Calculated properties

With r2SCAN meta-GGA, we obtain for trigonal ZnCo8Nb3 (space group P3m1) (remark: doubtful: it includes the strain energy of another functional's geometry) a formation energy from the elements of -0.03 eV per atom.

With HSE06 hybrid DFT, we obtain for CsKMgPb (space group Ama2) a computed Eg of 0.20 eV.

With DFT-LDA, we obtain for orthorhombic PdLi2Sr (space group Cmcm) a DOS near EF (about ±0.2 eV) of 0.378 states/eV per atom.

With GFN1-xTB (tight binding), we obtain for Ge3Si4C3 (space group Cm) (+1.5% biaxial strain in the (100) plane, other dimensions held) an E_strained − E_unstrained of 5.616 meV/atom and an average in-plane stress (σxx + σyy)/2 (tensile > 0) of 3.815 GPa.